Calculated properties

According to r2SCAN meta-GGA, Cu3ScSe3 [R-3] has a mass fraction released as Se in the first step of 16.7 %.